Computed values

When a (11-20) slab of In1 Sn1 in P-6m2, hexagonal (thickness t = 4.9 Å) is calculated with r2SCAN (remark: doubtful), the density of states within about 0.2 eV of the Fermi level is 0.606 states/eV per atom. When Cu3Al in P63/mmc is calculated with r2SCAN+D3(BJ)-ATM, the density of states within about 0.2 eV of the Fermi level is 0.293 states/eV per atom.